formula; symmetry; lab value; functional; remark; enthalpy of formation [eV/atom]
NaNbO3; R3c; NaNbO3 (Pbcm): formation enthalpy -1315.9 kJ/mol, or -2.7277 eV/atom (298 K); r2SCAN; -; -2.74
TaNbO₅; Pmc2₁, no. 26; -; PBEsol; -; -2.75
B₆N₅Sb; Amm2, no. 38; -; SevenNet-0 (machine-learned potential); doubtful: it includes the strain energy of another functional's geometry; -0.25
Li₂PbTeO₆; R3, no. 146; -; PBE; -; -1.33
Li₃VO₄ (lithium orthovanadate); Pmn2₁, no. 31; -; r2SCAN; doubtful: it includes the strain energy of another functional's geometry; -2.60
alpha-Mg3Bi2; P-3m1; formation enthalpy -126.8 kJ/mol; r2SCAN; -; -0.31
Sc₃In₃AlN₇; Cm, no. 8; -; PBE; doubtful: it includes the strain energy of another functional's geometry; -0.96
Ta₂NbPO₁₀; Pmm2, no. 25; -; r2SCAN; -; -2.54